Simulation summary

| formula | symmetry | system | method | cell volume per atom [Å³ per atom] |
|---|---|---|---|---|
| Yb3InC | No. 221 | -0.5% uniaxial strain along [111] | r²SCAN | 24.6 |
| ZrRu3N4 | No. 65 | at 6 GPa | PBEsol | 9.8 |
| Y2Co8SiGe | No. 71 | - | PBEsol | 13.2 |
| HfTiS4 | No. 164 | - | r2SCAN+rVV10 | 20.8 |